Crystal, Space group, Theory, Largest atomic moment [μB], Magnetisation [T], Size of the spin polarisation at Fermi level [%], Lead of parallel spins over the best other order [meV per magnetic atom]
Nb11FeSi24, C222, r2SCAN, 2.09, 0.00, 0.00, -30